{"formula": "cotunnite HfO₂", "sg": "Pnma", "xc": "GW (G₀W₀@HSE06)", "calculated band gap [eV]": 5.2, "experimental value": "HfO2 (monoclinic, P21/c): band gap = 5.7 eV"}
{"formula": "Sr2In2Se5", "sg": "Ima2", "xc": "GW (G₀W₀@r2SCAN)", "calculated band gap [eV]": 1.0}